We ran r²SCAN+rVV10 on a shorted capacitor of wurtzite AlN (0001) between Ru(0001) electrodes (8 cation planes thick, hcp Ru strained to fit the film, abrupt single-domain model, with 1/3 N added for each outermost cation at its top interface, polarized away from the top interface, at the interface that the polarization points away from) (remark: not checked against measurements) and found that its areal density of N-N bonds is 4.0 per nm², its shortest length of N-N bonds is 1.41 Å and its mean length of N-N bonds is 1.41 Å.